formula & case & method & remark & ΔE_min of the same dissociation, separated reactants → lowest product found, any bonding [eV] \\
\hline
hydroxylated hexagonal La2O3(0001), with 10.0 OH per nm² & etch step HCl(g) → Cl (on 2 La) + H (on 1 OH) (HCl splitting its H-Cl bond, starting over La and O), 1.20 nm² cell & RPBE//r²SCAN+rVV10 & not checked against measurements; other bonds change too; the surface has many forms, and lower ones may exist; the surface is metastable, as it has a lower form & -1.52 \\